crystal & symmetry & method & strongest Raman line [cm-1] & strongest Raman line percent of area & strongest Raman line efficiency [×10⁻⁹ per cm per sr] & total Raman efficiency [×10⁻⁹ per cm per sr] & mean electronic permittivity \\
\hline
molybdenum difluoride dioxide (MoO2F2) & Pmc2_1, #26 & r2SCAN+rVV10 and r2SCAN & 893 & 44 & 600 & 1400 & 2.55 \\
SrMgSi2P4 & I-4 & r2SCAN meta-GGA & 190 & 21 & 670 & 3200 & 8.95 \\
YAg3Te3 & R-3, #148 & r2SCAN+rVV10 and r2SCAN & 53 & 27 & 4100 & 15000 & 10.12 \\
MgZnSe2 & Pmc2_1, #26 & r2SCAN+rVV10 and r2SCAN & 57 & 22 & 18 & 80 & 5.16 \\